Relaxed structures from a DFT study of SiH3N(CH3)2 adsorbed on Ni/Si-terminated NiSi(111) precovered with 1.9 dmap per nm²

They can include metastable forms and reference structures, such as a clean host or a free molecule. Learned potentials proposed many of the starting structures, and made any amorphous part.

A slab (C17H45N4Ni56O3Si65), relaxed in rev-vdW-DF2 with the first 68 atoms held:
190
Lattice="12.7812 0 0 -2.3901 12.0786 0 0 0 30" pbc="T T F"
Si 12.391 1.375 6
Si 5.402 4.395 6
Si 11.195 7.415 6
Si 4.207 10.434 6
Ni 7.761 0.351 6.214
Ni 0.773 3.371 6.214
Ni 6.566 6.391 6.214
Ni -0.422 9.41 6.214
Si 2.795 2.331 6.349
Si 8.588 5.351 6.349
Si 1.6 8.37 6.349
Si 7.393 11.39 6.349
Si 8.068 2.721 6.425
Si 1.08 5.741 6.425
Si 6.873 8.76 6.425
Si -0.115 11.78 6.425
Ni 10.09 1.681 6.56
Ni 3.102 4.701 6.56
Ni 8.895 7.721 6.56
Ni 1.907 10.74 6.56
Si 5.46 0.657 6.774
Si 11.253 3.677 6.774
Si 4.265 6.697 6.774
Si 10.058 9.716 6.774
Ni 4.741 2.824 7.511
Ni 10.534 5.844 7.511
Ni 3.546 8.863 7.511
Ni 9.339 11.883 7.511
Ni 1.213 1.257 7.78
Ni 7.007 4.277 7.78
Ni 0.018 7.296 7.78
Ni 5.811 10.316 7.78
Si 7.483 0.404 8.517
Si 0.494 3.424 8.517
Si 6.288 6.443 8.517
Si -0.701 9.463 8.517
Ni 8.646 2.4 8.731
Ni 1.658 5.42 8.731
Ni 7.451 8.439 8.731
Ni 0.463 11.459 8.731
Si 10.668 1.36 8.866
Si 3.16 1.75 8.942
Si 3.68 4.379 8.866
Si 8.953 4.77 8.942
Si 9.473 7.399 8.866
Si 1.965 7.789 8.942
Si 2.485 10.419 8.866
Si 7.758 10.809 8.942
Ni 5.182 0.71 9.077
Ni 10.975 3.73 9.077
Ni 3.987 6.749 9.077
Ni 9.78 9.769 9.077
Si 6.345 2.706 9.291
Si -0.643 5.725 9.291
Si 5.15 8.745 9.291
Si -1.838 11.765 9.291
Ni -0.167 1.853 10.028
Ni 5.627 4.873 10.028
Ni -1.362 7.892 10.028
Ni 4.432 10.912 10.028
Ni 9.087 0.286 10.296
Ni 2.099 3.305 10.296
Ni 7.892 6.325 10.296
Ni 0.903 9.345 10.296
Si 8.368 2.453 11.033
Si 1.38 5.472 11.033
Si 7.173 8.492 11.033
Si 0.185 11.512 11.033
Ni 3.737 1.45 11.253
Ni 9.522 4.467 11.265
Ni 2.515 7.484 11.267
Ni 8.334 10.499 11.255
Si 5.783 0.4 11.412
Si 11.025 0.789 11.444
Si 11.536 3.373 11.429
Si 4.564 6.424 11.416
Si 9.826 6.845 11.418
Si 10.356 9.428 11.433
Si 2.842 9.866 11.431
Si 4.036 3.822 11.468
Ni -0.965 5.732 11.504
Ni -2.135 11.779 11.537
Ni 6.057 2.759 11.596
Ni 4.862 8.791 11.579
Si 1.444 1.703 11.738
Si 7.236 4.739 11.759
Si 6.045 10.779 11.755
Si 0.227 7.753 11.878
Ni 7.723 0.896 12.612
Ni 6.523 6.931 12.587
Ni 0.641 3.926 12.693
Ni -0.553 9.935 12.789
Ni 1.768 11.445 12.827
Ni 9.949 2.304 12.865
Ni 2.953 5.371 12.864
Ni 8.751 8.341 12.876
Ni 11.516 0.4 13.649
Si 3.365 1.39 13.625
Si 9.174 4.315 13.644
Ni 10.315 6.418 13.607
Si 2.264 7.451 13.63
Ni 3.35 9.52 13.636
Si 7.973 10.4 13.625
Ni 4.515 3.468 13.701
Si -0.405 5.596 13.713
Si -1.608 11.625 13.829
Ni 1.045 1.72 13.91
Ni 6.839 4.624 13.947
Si 5.279 8.399 13.921
Ni 5.65 10.655 13.926
Si 6.474 2.368 13.953
Si 4.928 5.856 13.966
Si 3.738 11.894 13.964
Si 11.783 2.706 14.117
Si 10.615 8.759 14.074
Si 2.326 3.596 14.244
Si 8.149 6.524 14.249
Si 9.328 0.534 14.314
Ni -0.049 7.788 14.27
Si 1.227 9.783 14.262
H -0.385 7.095 15.614
O 11.568 3.238 15.726
O 10.417 9.297 15.683
H 8.371 9.256 15.915
O 9.236 0.862 15.96
H 2.606 5.992 16.104
N 1.167 10.062 16.214
H 2.963 0.003 16.254
H 7.2 0.698 16.3
H 0.395 2.071 16.262
N 2.182 3.928 16.32
H 0.367 5.001 16.278
H -0.783 10.911 16.309
H 4.026 4.95 16.39
N 8.129 6.724 16.369
Si 0.473 8.333 16.428
H 7.467 4.72 16.535
H 6.026 6.628 16.494
H 10.191 7.05 16.527
H 6.682 8.284 16.497
C 9.289 9.021 16.497
H 3.211 9.538 16.488
H 3.82 2.642 16.61
H 9.243 4.919 16.552
H 2.85 11.275 16.639
C -0.18 2.938 16.656
C 2.978 5.13 16.668
H 5.79 10.538 16.653
C 0.233 11.121 16.667
H 2.229 1.863 16.814
C 0.779 4.135 16.819
C 8.153 0.608 16.859
C 8.292 5.345 16.905
C 6.84 7.264 16.869
C 9.273 7.532 16.897
C 2.481 10.263 16.873
C 2.806 2.772 17.009
H 1.661 7.638 17.008
H 5.627 1.471 17.431
H 8.28 2.684 17.411
H 9.341 10.992 17.372
C 5.864 11.293 17.454
H -0.477 8.523 17.574
C 9.362 9.943 17.706
H 11.295 1.67 17.791
H 2.9 5.322 17.753
H 0.227 11.159 17.77
C 8.226 1.7 17.928
H 0.87 4.409 17.888
C 11.955 2.53 17.971
H 5.882 3.143 18.007
H 8.281 5.384 18.008
H 6.844 7.263 17.974
H 9.249 7.431 17.999
H 2.365 10.152 17.965
H 6.829 11.177 17.969
H 2.841 2.972 18.095
H 5.057 11.13 18.186
C 5.87 2.07 18.32
H 10.294 9.763 18.265
H 11.348 3.356 18.377
H 8.512 9.77 18.382
H 9.173 1.571 18.477
H -0.064 2.254 18.718
N 7.133 1.645 18.896
H 5.064 1.938 19.059
H 7.566 3.51 19.868
C 7.439 2.422 20.085
H 8.369 2.056 20.543
H 6.626 2.319 20.818

A slab (C17H45N4Ni56O3Si65), relaxed in rev-vdW-DF2 with the first 68 atoms held:
190
Lattice="12.7812 0 0 -2.3901 12.0786 0 0 0 30" pbc="T T F"
Si 12.391 1.375 6
Si 5.402 4.395 6
Si 11.195 7.415 6
Si 4.207 10.434 6
Ni 7.761 0.351 6.214
Ni 0.773 3.371 6.214
Ni 6.566 6.391 6.214
Ni -0.422 9.41 6.214
Si 2.795 2.331 6.349
Si 8.588 5.351 6.349
Si 1.6 8.37 6.349
Si 7.393 11.39 6.349
Si 8.068 2.721 6.425
Si 1.08 5.741 6.425
Si 6.873 8.76 6.425
Si -0.115 11.78 6.425
Ni 10.09 1.681 6.56
Ni 3.102 4.701 6.56
Ni 8.895 7.721 6.56
Ni 1.907 10.74 6.56
Si 5.46 0.657 6.774
Si 11.253 3.677 6.774
Si 4.265 6.697 6.774
Si 10.058 9.716 6.774
Ni 4.741 2.824 7.511
Ni 10.534 5.844 7.511
Ni 3.546 8.863 7.511
Ni 9.339 11.883 7.511
Ni 1.213 1.257 7.78
Ni 7.007 4.277 7.78
Ni 0.018 7.296 7.78
Ni 5.811 10.316 7.78
Si 7.483 0.404 8.517
Si 0.494 3.424 8.517
Si 6.288 6.443 8.517
Si -0.701 9.463 8.517
Ni 8.646 2.4 8.731
Ni 1.658 5.42 8.731
Ni 7.451 8.439 8.731
Ni 0.463 11.459 8.731
Si 10.668 1.36 8.866
Si 3.16 1.75 8.942
Si 3.68 4.379 8.866
Si 8.953 4.77 8.942
Si 9.473 7.399 8.866
Si 1.965 7.789 8.942
Si 2.485 10.419 8.866
Si 7.758 10.809 8.942
Ni 5.182 0.71 9.077
Ni 10.975 3.73 9.077
Ni 3.987 6.749 9.077
Ni 9.78 9.769 9.077
Si 6.345 2.706 9.291
Si -0.643 5.725 9.291
Si 5.15 8.745 9.291
Si -1.838 11.765 9.291
Ni -0.167 1.853 10.028
Ni 5.627 4.873 10.028
Ni -1.362 7.892 10.028
Ni 4.432 10.912 10.028
Ni 9.087 0.286 10.296
Ni 2.099 3.305 10.296
Ni 7.892 6.325 10.296
Ni 0.903 9.345 10.296
Si 8.368 2.453 11.033
Si 1.38 5.472 11.033
Si 7.173 8.492 11.033
Si 0.185 11.512 11.033
Ni 3.731 1.45 11.241
Ni 8.337 10.477 11.199
Ni 9.521 4.468 11.254
Ni 2.541 7.49 11.254
Si 5.752 0.392 11.413
Si 11.533 3.382 11.427
Si 4.575 6.418 11.421
Si 9.834 6.835 11.445
Si 10.366 9.435 11.425
Si 2.84 9.867 11.43
Si 11.016 0.776 11.483
Si 4.034 3.819 11.482
Ni -0.939 5.74 11.546
Ni -2.132 11.788 11.543
Ni 6.043 2.747 11.558
Ni 4.871 8.791 11.575
Si 1.444 1.711 11.745
Si 7.23 4.738 11.767
Si 0.243 7.755 11.758
Si 6.052 10.794 11.781
Ni 6.531 6.951 12.593
Ni 7.623 0.896 12.699
Ni 0.624 3.942 12.72
Ni -0.557 9.997 12.759
Ni 9.932 2.31 12.878
Ni 2.953 5.373 12.868
Ni 8.772 8.368 12.872
Ni 1.784 11.419 12.854
Si 3.396 1.394 13.614
Si 9.197 4.364 13.626
Si 2.188 7.424 13.623
Ni 3.353 9.482 13.616
Si 8.015 10.429 13.566
Ni 11.529 0.429 13.699
Ni 4.551 3.489 13.726
Ni 10.377 6.465 13.652
Si -0.342 5.62 13.837
Ni 1.062 1.737 13.918
Si 6.615 2.552 13.864
Ni -0.101 7.796 13.948
Si 5.286 8.409 13.936
Si -1.589 11.651 13.851
Ni 6.864 4.752 13.964
Si 4.915 5.9 13.977
Ni 5.675 10.652 13.962
Si 11.79 2.721 14.12
Si 10.65 8.78 14.079
Si 3.674 11.749 14.134
Si 9.317 0.488 14.315
Si 2.334 3.606 14.252
Si 8.207 6.584 14.251
Si 1.217 9.672 14.252
O 5.648 0.154 15.716
O 11.561 3.207 15.743
O 10.461 9.354 15.687
H 8.407 9.236 15.806
H 2.389 6.043 16.135
H 3.308 9.43 16.25
H 0.817 12.034 16.203
H 0.37 2.02 16.322
N 2.149 3.951 16.334
H 3.905 5.128 16.342
H 0.305 4.977 16.399
N 8.218 6.761 16.39
N 1.278 9.982 16.359
H -0.593 10.948 16.426
H 9.386 4.992 16.547
H 6.117 6.615 16.497
H 6.734 8.284 16.515
C 9.299 9.079 16.453
H 3.878 2.767 16.631
H 7.618 4.732 16.551
H 10.266 7.148 16.578
H -0.313 8.596 16.572
C -0.206 2.897 16.692
C 2.86 5.209 16.673
H 1.329 7.898 16.739
C 0.443 11.148 16.731
H 2.334 1.889 16.793
H 5.347 10.73 16.775
C 0.752 4.09 16.879
C 8.426 5.384 16.915
C 6.916 7.265 16.883
C 9.326 7.61 16.918
C 2.689 10.102 16.869
C 3.317 11.499 16.927
C 2.849 2.831 17.016
C 0.694 8.76 16.977
H 9.231 11.098 17.195
H 7.615 0.272 17.487
C 4.748 11.36 17.451
C 9.238 10.076 17.602
H 5.134 0.028 17.656
H 11.186 1.691 17.814
H 2.819 5.367 17.764
H 0.479 11.304 17.825
H 2.689 9.719 17.907
C 11.886 2.519 17.997
H 0.875 4.308 17.957
H 8.429 5.417 18.019
H 6.916 7.263 17.988
H 9.281 7.549 18.023
H 2.852 3.015 18.105
H 0.648 8.898 18.073
H 4.225 7.472 18.168
H 8.324 9.929 18.199
H 5.494 5.122 18.34
H 10.112 9.96 18.264
H 11.313 3.375 18.391
H 4.757 10.922 18.464
H -0.162 2.208 18.758
H 4.987 3.727 19.317
C 5.301 4.784 19.368
Si 4.162 7.285 19.646
H 6.257 4.819 19.93
N 4.254 5.588 19.985
H 2.863 7.777 20.193
H 5.263 8.112 20.255
H 3.498 4.047 21.207
C 3.854 5.09 21.292
H 3.032 5.695 21.699
H 4.684 5.097 22.028
